a mean-field microkinetic model on r²SCAN+rVV10//rev-vdW-DF2 (worse than guessing on published processes) run on Rh deposition on a Rh(111) substrate by thermal ALD with sequential exposures to Rh(C5H5)(1,3-C4H6), O2 and finally CH3OH, doses: 10 Pa for 2 s then 100 Pa for 10 s then 100 Pa for 10 s, with 5 s purges (remark: this model missed its lab check; the precursor already loosens a ligand as it lands; the model has no sink for the precursor's carbon, so any that stays limits growth; the slab's lower magnetic state isn't used; self-limited growth) finished: net Rh atom uptake per ALD cycle at 300 °C = 2.6 atoms/nm², net Rh atom uptake per ALD cycle at 400 °C = 2.1 atoms/nm²